DFT results

1. monoclinic HfO2 (P21/c), Ba on Hf's site next to interstitial H, net spin 0 μB at charge +1 and 1 μB at charge 0: HSE (remark: one charge is never the lowest (negative U); from an extrapolated curve; such barriers missed their lab check, and real ones can be far lower) height of the crossing point above the initial-state minimum in the configuration coordinate diagram, electron capture at q = +1 0.01 eV, Marcus barrier for electron capture in charge state +1 0.07 eV
2. monoclinic ZrO2 (P21/c), Tc on Zr's site, net spin 1 μB at charge -4 and 0 μB at charge -5: HSE (remark: one charge is never the lowest (negative U); such barriers missed their lab check, and real ones can be far lower) height of the crossing point above the initial-state minimum in the configuration coordinate diagram, electron capture at q = -4 0.03 eV, Marcus barrier for electron capture in charge state -4 0.03 eV
3. 4H-carborundum, complex formed by a hydrogen interstitial defect and a phosphorus dopant on a carbon site, h configuration on the C sublattice, M(q = +2) = 0 μ_B, M(q = +1) = 1 μ_B, with the q = +2 state metastable: HISS (remark: one charge is never the lowest (negative U); the pair isn't bound at some charges; the carrier changes its orbital on the way; one vibration describes it poorly; such barriers missed their lab check, and real ones can be far lower) hole capture barrier E_b (classical, CCD, initial charge state q = +1) 0.00 eV
4. anatase titanium(IV) oxide, cobalt dopant on a titanium site, spin-polarized, total moment 4 μB at charge state -1 and 3 μB at charge state -2: HISS (remark: the host also self-traps holes; such barriers missed their lab check, and real ones can be far lower) hole capture barrier E_b (classical, CCD, initial charge state q = -2) 0.77 eV, Marcus hole-capture barrier, q = -2 0.69 eV
5. diamond cubic elemental silicon, complex formed by a tellurium substitutional and an arsenic substitutional, spin-polarized, total moment 1 μB at charge state +2 and 0 μB at charge state +1: r²SCAN (remark: it has rearranged away from the named sites; the pair isn't bound at some charges; one vibration describes it poorly; one charge would lose its carrier to a band; such barriers missed their lab check, and real ones can be far lower) hole capture barrier E_b (classical, CCD, initial charge state q = +1) 0.15 eV
6. beta-Ga2O3 (C2/m), P on O's site, on the O site with 3 Ga neighbours at a mean 1.87 Å, net spin 1 μB at charge +2 and 0 μB at charge +1, in a metastable form at charge +2: DD-r2SCAN (remark: one charge is never the lowest (negative U); such barriers missed their lab check, and real ones can be far lower) height of the crossing point above the initial-state minimum in the configuration coordinate diagram, electron capture at q = +2 1.15 eV, Marcus barrier for electron capture in charge state +2 1.47 eV
7. α-aluminum(III) oxide, copper dopant on an aluminum site, spin-polarized, total moment 2 μB at charge state 0 and 1 μB at charge state -1: HSE (remark: such barriers missed their lab check, and real ones can be far lower) hole capture barrier E_b (classical, CCD, initial charge state q = -1) 0.57 eV, Marcus hole-capture barrier, q = -1 0.44 eV